Calculated properties

alpha-Al2O3 (R-3c), Mg on Al's site, in its lowest form at each charge by HSEsol (remark: not checked against measurements) → defect relaxation volume for q = 0 5.1 Å^3
3C-SiC (F-43m), substitutional nickel impurity at the silicon site (Ni(Si)), ground-state structure at each charge state q by DD-r2SCAN (remark: not checked against measurements) → V_rel (q = +1, E_F = VBM) 0.7 Å^3, relaxation volume in charge state +1 with the Fermi level at the conduction band minimum 0.4 Å^3, slope of defect formation energy vs. (001) biaxial tensile strain, charge state +1, Fermi level at VBM -13 meV/%, strain sensitivity of the defect formation energy under [110] uniaxial tensile stress, signed minimum over orientations (q = +1, Fermi level at VBM) -32 meV/%, maximum strain derivative of the defect formation energy over orientations, uniaxial tension along [110], charge state +1, Fermi level at the VBM 18 meV/%